DFT (LDA) run on tetragonal FeCoNi in I4mm finished: mean density of states in a window of roughly ±0.2 eV centred on EF = 1.180 states/eV per atom, average electron speed at the Fermi level = 2.586 10⁵ m/s, degree of spin polarisation around EF = -62.21 %, largest single-site spin moment (m_max) = 2.474 μ_B
MS2 run on VAsBr in P3m1, sheet, 2 layers finished: mean density of states in a window of roughly ±0.2 eV centred on EF = 0.461 states/eV per atom, degree of spin polarisation around EF = 25.39 %, largest single-site spin moment (m_max) = 1.102 μ_B